the copper molybdenum oxide Cu2Mo4O13 (P-1) was studied in DFT (r2SCAN), where its G-modulus equals 23 GPa and its modulus of elasticity in tension equals 61 GPa.
Within DFT (r2SCAN), AgSc15O16(SeO3)8 (P1) is found to have a calculated bandgap energy of 1.40 eV.
Within RPBE, a (001)-oriented surface of GaTi4Ge3Te4 (P-42m) (slab: large) is found to have an adsorption energy of atomic chlorine at the GGA-RPBE level of 0.21 eV.
Ca3Ni2 (R-3) was studied in DFT (r2SCAN), where its density equals 3.21 g/cm^3, its cohesive energy (E_coh) equals 3.13 eV/atom and its DOS(EF) equals 0.47 per eV per atom.